Computed values

| formula | symmetry | method | ρ [g/cm³] | mean nearest-neighbor separation [Å] | lattice parameter a [Å] | mean distance between the iridium site and the 8 closest atoms [Å] |
|---|---|---|---|---|---|---|
| IrCoNiAl | F-43m | DFT-PBE | 11.16 | 2.534 | 5.852 | 2.534 |